Simulation summary

We ran a collision-limit estimate on ωB97M(2)//PBE0-D3(BJ) on the gas-phase reaction TaCl5(AsH3) → TaCl5 + AsH3 (remark: not checked against measurements) and found that its log10 of an upper bound on the high-pressure rate constant in s⁻¹ (200 °C) is 12.1 and its log10 of an upper bound on the high-pressure rate constant in s⁻¹ (300 °C) is 13.0.

When the product complex of the gas-phase ligand exchange NbI5 + AlCl3 → NbClI4 + AlCl2I (singlet) is calculated with ωB97X-D3(BJ), the Al-I distance (bond that the reaction forms) is 2.44 Å and the Al-I Mayer bond order (bond that the reaction forms) is 1.22.

When the reaction MoCl5 → MoCl5* (between the inhibitors) at a full inhibitor layer of butanal (bound by butanal → C4H7O* + ½ H2; 5.9 per nm²) on clean Mo(110) surface (lateral cell area 1.54 nm², under 10 Pa of gas) is calculated with transition-state theory on r2SCAN+rVV10 (remark: not checked against measurements; each molecule is taken to wait as the bound ion; from a constrained structure, not a true saddle; the adsorbed precursor is ionized, so this holds only at about one per cell; the inhibitors move aside, over an unknown barrier; the product can fall back, so it assumes a further step that takes 1 s; the top may be a constrained point on the way into the layer; with estimated vibrations), the log10 of the net rate per site in s⁻¹, ignoring competing reactions (250 °C) is 1.5, the log10 of the net rate per site in s⁻¹, ignoring competing reactions (400 °C) is 1.4 and the log10 of the net rate per site in s⁻¹, ignoring competing reactions (550 °C) is -1.4.

We ran DFT (PBEsol) on one adsorbed Ir atom on an Pt(111) substrate (unreacted with the surface) (remark: the same calculation in r2SCAN+rVV10 missed its lab check) and found that its binding energy against the free atom (positive if bound) is 5.58 eV.

We ran harmonic transition-state theory on rev-vdW-DF2 on the reaction NbCp(CO)* → Nb(CO)* + (Cp)* on Si-terminated NbSi2(10-12) (remark: this method missed its lab check on barriers; the surface itself rearranges; the barrier may be too low, as DFT didn't follow the whole path) and found that its log10 of the forward rate constant in s⁻¹ (200 °C) is -17.3, its log10 of the forward rate constant in s⁻¹ (300 °C) is -12.0, its log10 of the forward rate constant in s⁻¹ (400 °C) is -8.2 and its log10 of the backward rate constant in s⁻¹ (300 °C, per site at unit coverages) is 0.0.

When oxygen vacancy near the Al2O3/Ge(001) interface (0.4 Å into the amorphous Al2O3 from interface 1, the upper (001) face of Ge against Al2O3, total charge 0, reaction: among the atoms of the O vacancy + H2, a step that breaks Ge-H, Ge-H and Al-O and forms Ge-H, Ge-H, Ge-O, O-Al, Al-O and Al-H) is calculated with r2SCAN + transition-state theory with a kT/h prefactor (remark: one path at one site in one model; a more direct path may be much lower; not checked against measurements), the log10 of the zero-point-corrected forward rate per second (at 125 °C) is -1.1, the log10 of the zero-point-corrected forward rate per second (at 400 °C) is 4.9, the log10 of the zero-point-corrected reverse rate per second (at 125 °C) is 4.3 and the log10 of the zero-point-corrected reverse rate per second (at 400 °C) is 8.1.

When B-O bond breaking by acid hydrolysis (H3O⁺, aqueous) in the B(OH)2-OB(OH)2 cluster model of B2O3 (3 additional explicit water molecules, 1 M etchant, associative pathway, not the lowest path found) is calculated with DLPNO-CCSD(T)/CBS//B3LYP-D4 plus ωB97M-V/SMD solvation (remark: this method missed its lab check; probably too high, as the hydronium must stay beside the bond), the Gibbs energy barrier at 25 °C (largest rise from the reactants or any minimum reached first) is 77.8 kJ/mol.

We ran rev-vdW-DF2 on one Ta atom on free-standing monolayer 1H-TaS2 with two S vacancies, one in each face and as close as they can be (remark: the same calculation in r2SCAN+rVV10 missed its lab check) and found that its binding energy (at its deepest site, against the free atom, positive if bound) is 7.48 eV, its energy relative to the free atom (at the transition state for passing through) is -5.40 eV, its energy relative to bulk Ta (at its deepest site) is 0.77 eV, its energy relative to bulk Ta (at the transition state for passing through) is 2.86 eV, its energy relative to an adatom on the pristine sheet (at its deepest site) is -0.14 eV and its energy relative to an adatom on the pristine sheet (at the transition state for passing through) is 1.94 eV.